First-principles data

Na₅CoSeO₂ (space group P4/mmm, #123) was studied in MS-PBEl, where its volume equals 19.8 Å³/atom.